[r2SCAN+U] NiU2O6 [P321]: bulk modulus = 150 GPa